Computed values

1. CrPd3Au in C2/c, no spin: r2SCAN meta-GGA average DOS within approximately ±0.2 eV of the Fermi level 0.994 states/eV per atom
2. GeHf3Si2Ti3 in P-62m: HSE06 hybrid DFT average DOS within approximately ±0.2 eV of the Fermi level 0.364 states/eV per atom, Voigt–Reuss–Hill shear modulus 98.63 GPa, Young's modulus E in the Hill approximation 243.5 GPa, elastic tensor component C11 289.3 GPa, elastic tensor component C12 76.64 GPa, elastic tensor component C13 110.7 GPa